Simulation summary

- MoSi2(001) (I4/mmm)/CaPtO3(011) (Cmcm): r²SCAN+rVV10 with HSE06 band edges (remark: this method failed a lab check: a barrier's change between two metals on one substrate) electron barrier 2.11 eV, hole barrier 1.00 eV
- Cr(110) on ZnTiO3(10−14): r²SCAN+rVV10 with HSE06 band edges electron barrier 0.93 eV
- Mn2Au(103) (I4/mmm)/LaVO4(010) (P21/c): r²SCAN+rVV10 with HSE06 band edges (remark: this method failed a lab check: a barrier's change between two metals on one substrate) electron barrier 0.60 eV, hole barrier 4.52 eV
- NbSi2 contact to 4H-SiC(000-1): r²SCAN with HSE06 band edges (remark: this method failed its lab check) electron barrier 1.27 eV, hole barrier 1.87 eV
- Ni contact to GaN(10-10): r²SCAN with HSE06 band edges (remark: this method failed its lab check) electron barrier 1.30 eV, hole barrier 1.85 eV [experiment: Ni on GaN: Schottky barrier for electrons = 0.96 eV (film, n-type, MOVPE epilayer, C-V), Schottky barrier for holes = 1.9 eV (chemically cleaned, air-exposed surface, SXPS)]
- Nb2AlC contact to diamond(100): r²SCAN with HSE06 band edges (remark: this method failed its lab check) electron barrier 3.86 eV, hole barrier 1.43 eV
- NiSi(001) (Pnma)/HfSiO4(110) (I41/amd): r²SCAN+rVV10 with HSE06 band edges (remark: this method failed a lab check: a barrier's change between two metals on one substrate) electron barrier 2.04 eV, hole barrier 5.25 eV
- HfGe on Ge(111): r²SCAN with HSE06 band edges electron barrier 0.10 eV, hole barrier 0.55 eV